Simulation summary

NiTaNbMo3 (space group Cmm2), on the lattice of TiTaNbMo3 by DFT (LDA) → mean distance to the nearest neighbour 2.644 Å, mean distance from the Ni site to its 14 nearest neighbours 2.821 Å
SnSbBr (space group P3m1), on the lattice of SnAsBr by DFT (LDA) → density of states within about 0.2 eV of the Fermi level 0.477 states/eV per atom, mean Fermi velocity 5.784 10⁵ m/s
Al₃Co (space group #221), -3% [111] uniaxial strain by DFT (r2SCAN) (remark: without LO-TO splitting) → top optical phonon 448 cm⁻¹
ZrGeO₄ (space group #65) by DFT-PBE → mean electron mass 0.36 electron masses